Calculated properties

[r2SCAN meta-GGA] monoclinic TaRhO4 (P2/c): mean net atomic charge of Rh from Bader analysis = 1.49 e, mean net atomic charge of Ta from Bader analysis = 3.01 e, mean net atomic charge of O from Bader analysis = -1.12 e
[r2SCAN+rVV10] orthorhombic PdRbCsSe2 (Imm2): mean net atomic charge of Cs from Bader analysis = 0.74 e, mean net atomic charge of Rb from Bader analysis = 0.79 e, mean net atomic charge of Pd from Bader analysis = 0.05 e, mean net atomic charge of Se from Bader analysis = -0.79 e
[r2SCAN meta-GGA] tetragonal PdNiNbTa (P4mm): mean net atomic charge of Ta from Bader analysis = 0.73 e, mean net atomic charge of Nb from Bader analysis = 0.77 e, mean net atomic charge of Ni from Bader analysis = -0.64 e, mean net atomic charge of Pd from Bader analysis = -0.87 e
[r2SCAN meta-GGA] hexagonal Sn3Co2 (P63/mmc): mean net atomic charge of Co from Bader analysis = -0.35 e, mean net atomic charge of Sn from Bader analysis = 0.23 e
[r2SCAN meta-GGA] rhombohedral NiCo (R-3m): mean net atomic charge of Co from Bader analysis = 0.10 e, mean net atomic charge of Ni from Bader analysis = -0.10 e
[r2SCAN+rVV10] orthorhombic PdY2BaSe4 (Cmcm): mean net atomic charge of Ba from Bader analysis = 1.42 e, mean net atomic charge of Y from Bader analysis = 1.93 e, mean net atomic charge of Pd from Bader analysis = -0.28 e, mean net atomic charge of Se from Bader analysis = -1.25 e
[r2SCAN+U] Tl2Mn3F8 (C2/m): mean net atomic charge of Tl from Bader analysis = 0.88 e, mean net atomic charge of Mn from Bader analysis = 1.64 e, mean net atomic charge of F from Bader analysis = -0.84 e
[r2SCAN meta-GGA] alpha′-InAg3 (Pm-3m): mean net atomic charge of Ag from Bader analysis = -0.15 e, mean net atomic charge of In from Bader analysis = 0.44 e
[r2SCAN+rVV10] C8H6O5Zn (C2/c): mean net atomic charge of Zn from Bader analysis = 1.44 e, mean net atomic charge of H from Bader analysis = 0.28 e, mean net atomic charge of C from Bader analysis = 0.41 e, mean net atomic charge of O from Bader analysis = -1.27 e
[r2SCAN+rVV10] triclinic C18H24MgN2O10 (P-1): mean net atomic charge of N from Bader analysis = -1.36 e, mean net atomic charge of H from Bader analysis = 0.30 e, mean net atomic charge of Mg from Bader analysis = 1.77 e, mean net atomic charge of C from Bader analysis = 0.38 e, mean net atomic charge of O from Bader analysis = -1.30 e
[r2SCAN meta-GGA] tetragonal Li2RbF3 (I4/mmm): mean net atomic charge of Rb from Bader analysis = 0.88 e, mean net atomic charge of Li from Bader analysis = 0.91 e, mean net atomic charge of F from Bader analysis = -0.90 e
[r2SCAN+rVV10] triclinic C22H20N2O8 (P-1): mean net atomic charge of C from Bader analysis = 0.32 e, mean net atomic charge of H from Bader analysis = 0.27 e, mean net atomic charge of O from Bader analysis = -1.26 e, mean net atomic charge of N from Bader analysis = -1.17 e